Calculated properties

With rev-vdW-DF2, we obtain for monoclinic MoPbSe$_3$Te (Pm, No. 6) a unit-cell edge length a of 6.436 Å, a b-axis lattice constant of 3.577 Å, a unit-cell edge length c of 7.208 Å, a mass per unit volume of 7.176 g/cc, an average nearest-neighbour interatomic distance of 2.627 Å and an angle between the a and c axes of the conventional cell of 111.4 degrees.
Calculations on hexagonal InMo$_3$O$_9$ (P6mm, No. 183) (uniaxial strain ε = +1.2% along [0001]) with PBEsol+DMFT yield a largest screened d-shell local moment in the paramagnetic phase of 0.279 μB, a largest instantaneous d-electron local moment of 1.574 μB and a QP mass enhancement of 1.386.
With DFT (r2SCAN), we obtain for monoclinic AgTe$_2$Ti (Cm, No. 8) a mass per unit volume of 6.509 g/cc, an average nearest-neighbour interatomic distance of 2.749 Å, a unit-cell edge length a of 6.903 Å, a b-axis lattice constant of 3.989 Å, a unit-cell edge length c of 7.954 Å and an angle between the a and c axes of the conventional cell of 106.8 degrees.
With mBJ, we obtain for WO3 (P-421m) (+1.5% shear strain between [110] and [001]) a calculated lowest direct band-gap energy E$_{dir}$ of 2.301 eV. Experiment gives unstrained WO3 (P21/c) a smallest direct gap of 3.5 eV (direct optical gap, photoelectrochemical).
With BLYP, we obtain for tetragonal AlIr$_6$Zr (P4/mmm, No. 123) (+2% strain along the [001] axis, no transverse cell relaxation) a DOS near E$_F$ (about ±0.2 eV) of 0.904 states/eV per atom.
With hybrid DFT (HSE06), we obtain for Rb2CsNbO4 (I-42m) a calculated E$_{gap}$ of 4.9 eV.
With OFR2, we obtain for tetragonal Ir$_2$PtZr (P4/mmm, No. 123) a DOS near E$_F$ (about ±0.2 eV) of 0.472 states/eV per atom and an average v$_F$ of 5.814 10⁵ m/s.
Calculations on rhombohedral BiCa$_2$IrO$_6$ (R$\bar{3}$, No. 148) with DFT (PBEsol) yield a minimum optical phonon frequency ω$_{min}$ at the Γ point (imaginary modes negative) of 117.2 cm⁻¹.
With DSH, we obtain for C12H16CdN2O8 (C2/m) (at 6 GPa) a calculated lowest direct band-gap energy E$_{dir}$ of 5.794 eV.
Calculations on tetragonal B$_2$Co$_2$La (I4/mmm, No. 139) with DFT (r2SCAN) yield an average volume per atom of 13 Å³ per atom.
With DFT (PBEsol), we obtain for Zr3MoC4 (R-3m) a minimum optical phonon frequency ω$_{min}$ at the Γ point (imaginary modes negative) of 105.8 cm⁻¹.
With rev-vdW-DF2, we obtain for rhombohedral AsCl$_3$ (R$\bar{3}$, No. 148) (pressure: 6 GPa) a calculated E$_{gap}$ of 2.9 eV.